Simulation summary

| Formula | Space group | Case | Functional | Remark | Result |
|---|---|---|---|---|---|
| fcc Cu | - | Zr-vacancy complex (VCu–ZrCu), at the lowest point of the migration energy curve | r2SCAN meta-GGA | the same calculation in PBEsol missed its lab check | relaxation volume 6.2 Å³ |
| Si-I | - | Pd substitutional (PdSi), neutral defects at 1e20 cm⁻³ | r2SCAN + T-matrix and Boltzmann transport | this method missed its lab check; rough, as its electronic state depends on the k-points; rough, as an atom is too loosely held to be harmonic | mean phonon-defect scattering rate (1 THz) 450 ns⁻¹; mean phonon-defect scattering rate (1.5 THz) 66 ns⁻¹; mean phonon-defect scattering rate (2 THz) 81 ns⁻¹; mean phonon-defect scattering rate (3 THz) 280 ns⁻¹; mean phonon-defect scattering rate (4 THz) 150 ns⁻¹; mean phonon-defect scattering rate (6 THz) 130 ns⁻¹ |
| amorphous InGaZnO4 of low density (4.75 g/cm³) | - | O atom (bonded to 2 In and 1 Zn at 1.92 to 2.06 Å), defect-free, quenched sample 1 | LAK on r2SCAN geometries | such values missed their lab check; a learned potential made the glass | quadrupole coupling C_Q of ¹⁷O 4.42 MHz |
| reaction Al(N(CH3)2)(Cp)* → Al(Cp)* + N(CH3)2* on Al-terminated Al3Ta(110) | - | - | RPBE//rev-vdW-DF2 | this method puts whole depositions too far uphill | reaction energy (each species adsorbed separately) 0.31 eV |
| amorphous In-Ga oxide (In:Ga = 2:1) | - | In atom (bonded to 5 O; 3.85 Å from the defect) at interstitial H (charge +1; as a hydroxyl; nearest metals In at 2.4 Å, In at 2.6 Å, In at 2.7 Å, In at 2.7 Å and Ga at 2.9 Å) | r2SCAN meta-GGA | not checked against measurements; a learned potential made the glass; without the cell's charged background, about 0.2 eV higher per unit of positive charge; with the core hole its sign may differ | initial-state In 1s binding-energy shift (relative to its element's mean in the defect-free film) 0.45 eV; initial-state In 1s binding-energy shift (relative to the same atom without the defect) 0.00 eV |
| tricarbonyl(2,3-dimethylbutadiene)ruthenium adsorbed on bare Mo(110) | - | coverage 0.89 per nm², reacted: split into RuC8H10O2 (on Mo) and CO (on Mo), 1 Ru-C bond opened | vdW-DF2 | the same calculation in r2SCAN+rVV10 missed its lab check; other products may be lower | reactive adsorption energy from the gas (negative if exothermic) -3.01 eV |
| the gas-phase dissociative ionization e⁻ + SiHClBr2 → SiClBr2⁺ + H + 2 e⁻ | - | - | B2GP-PLYP-D3(BJ)//ωB97X-D3(BJ) | not checked against measurements | thermochemical threshold energy at 0 K 11.33 eV |
| OH-terminated amorphous SiO2 (4.1 OH nm⁻²) | - | MoCl5 adsorbed on a full inhibitor layer of pivalic acid (bound by tBuCOOH + OH* → C5H9O2* + H2O; 2.8 per nm²), less one molecule per cell,, A = 1.45 nm², P = 10 Pa | transition-state theory on r2SCAN+rVV10 | not checked against measurements; one patch of a glass that a learned potential made; the slab has a lower form; with estimated vibrations | log10 of the equilibrium fractional coverage by the intact molecule, ignoring reactions (400 °C) -5.7 |
| C occupying one Si site near the interface between (1-100)-oriented 4H-SiC and its SiO2 overlayer | - | site coordinated to 4 C in the 4H-SiC layer, at a distance of 2.8 Å from interface 1 | TASK | one site in one model; not converged with the cell's size; the same calculation in HSE06 missed its lab check | effective correlation energy U (charge -1) -0.09 eV |
| wurtzite GaN with Sc on 33.3% of the cation sites | - | (0001) film at +1% biaxial strain, one quasi-random Ga32Sc16N48 cell | DFT (PBEsol) | not checked against measurements | longitudinal sound speed along c at open circuit 6.76 km/s |
| Sc/Cl co-substituted anatase TiO2 with 2 Sc on the Ti sublattice and 2 Cl on the O sublattice per 8 f.u. | - | lowest in energy of the arrangements tried, relaxed to σ_ij = 0, P1 space group, ideal anatase frame with a ≤ b, one domain, fixed-strain response at 0 K | r2SCAN+rVV10 with PBEsol's Born charges and ε∞ | this method missed its lab check | lowest principal static permittivity 9.79; middle principal static permittivity 35.1; highest principal static permittivity 37.6 |
| Ir(111) slab with a p(2×2) array of O adatoms in threefold fcc positions (¼ monolayer) | - | Si atom (in SiH2; bonded to 2 H, and to O and Ir of the surface) of reacted SiH4 (split into SiH2 (on Ir and O) and 2 × H (on Ir)), adsorbed at an areal density of 0.98/nm² | RPBE ΔSCF on r2SCAN+rVV10 geometries | its lab check passed, but had no case like this; other products may be lower | core-level Si 2p3/2 binding energy (from the Fermi level, calibrated to one measured line) 100.07 eV |
| B4 ZnO | - | N substitutional on O (NO) | r2SCAN with HSE06 band edges | this method missed its lab check | highest stable charge 1 e; lowest stable charge -1 e |
| rutile TiO2 with 1 Zn for Ti and 2 F for O in 8 formula units | - | lowest arrangement found, stress-free, space group C2/m | r2SCAN+rVV10 | not checked against measurements | share of O in the valence band edge 0.94; share of Ti in the conduction band edge 0.93; share of O in the conduction band edge 0.06 |
| gas-phase dissociative ionization e⁻ + Sn(tBu)(NMe2)2 → Sn(tBu)(NMe2) + NMe2⁺ + 2 e⁻ | - | - | r2SCAN-D4//ωB97X-D3(BJ) | not checked against measurements; a ground state's spin is unsure; the ion is taken intact, though it has a lower isomer | thermochemical threshold energy at 0 K 9.80 eV |
| clean monoclinic HfO2(-111) slab | - | N atom (bonded to 2 C and Hf, and to Hf of the surface; one of 2 alike) of intact adsorbed Hf(NMe2)4, adsorbed at an areal density of 0.76/nm² | r2SCAN ΔSCF on r2SCAN+rVV10 geometries | its lab check passed, but had no case like this | core-level N 1s binding energy (from the vacuum level of the adsorbate-free surface, calibrated to one measured line) 402.83 eV |
| initially clean Ge(100)-p(2×2) with buckled dimers after adsorption of 6.3 H atoms per nm² | - | 1.28 nm² supercell | rev-vdW-DF2//r2SCAN+rVV10 | r2SCAN+rVV10 missed its lab check on level shifts | shift of the vacuum level from the unmodified surface (against the potential deep in the slab) -0.07 eV |
| amorphous gallium-zinc oxide (5:1 Ga:Zn) | - | O atom (bonded to 2 Ga and 1 Zn; 2.85 Å from the defect) at an O vacancy holding one H (charge +1; as H on metal; the missing O was bonded to 3 Ga; nearest metals Ga at 1.7 Å, Ga at 1.8 Å, Ga at 2.2 Å, Ga at 3.5 Å and Ga at 3.5 Å) | r2SCAN meta-GGA | such values missed their lab check; a learned potential made the glass | quadrupole coupling C_Q of ¹⁷O 4.98 MHz; field-gradient asymmetry η 0.64 |
| gas-phase reaction YCp2(OMe) → YCp2 + OMe | - | - | a collision-limit estimate on r2SCAN-D4//PBE0-D3(BJ) | not checked against measurements | log10 of an upper bound on the high-pressure rate constant in s⁻¹ (200 °C) -32.4; log10 of an upper bound on the high-pressure rate constant in s⁻¹ (300 °C) -23.6; log10 of an upper bound on the high-pressure rate constant in s⁻¹ (400 °C) -17.4 |
| ZrTi2H4 | Fd-3m | crystal structure from r2SCAN | LAK + Boltzmann transport with a constant mean free path | the same calculation in r2SCAN missed its lab check; its Fermi surface is small, so slight doping could change this greatly | apparent carrier density from the size of the mean Hall coefficient at 295 K 0.0726 ×10²² cm⁻³; Hall mobility at 295 K per nm of mean free path 3.39 cm²/(V s) |
| homogeneous gas-phase protolytic reaction between Pt(CH2CHCH2)2 and HCl producing Pt(CH2CHCH2)Cl and CH3CHCH2 | - | - | CCSD(T)//ωB97X-D3(BJ) | the same calculation in ωB97M-V missed its lab check on activation energies; a lower saddle may exist; its basis overbinds saddles with such heavy atoms, so the barrier is probably too low | activation enthalpy at 298 K (from separated reactants, singlet path) 80.8 kJ/mol |
| Al(110) slab, initially bare, with F surface coverage of 2.2 atoms per square nanometre | - | reaction F(g) → F(surface), 0.90 nm² supercell | rev-vdW-DF2//r2SCAN+rVV10 | r2SCAN+rVV10 missed its lab check | mean reaction energy (from zero up to this coverage) -5.49 eV |
| Cl on the Si site at the (111) twin boundary in MnP-type NiSi | - | substitutional at a Si site 1.6 Å from the GB plane, one solute per 1.14 nm² | r2SCAN meta-GGA | not checked against measurements | segregation energy from a substitutional site in bulk NiSi (negative if bound) -0.67 eV |
| SiMe3Cl adsorbed on bare β-Si3N4(0001) | - | coverage 0.67 per nm², reacted: split into SiC3H8 (on N and Si), H (on N) and Cl (on Si), 1 Si-Cl and 1 C-H bonds opened | ωB97M-V//r2SCAN+rVV10 | not checked against measurements; the surface is metastable, as it has a lower form; other products may be lower | reactive adsorption energy from the gas (negative if exothermic) -4.91 eV |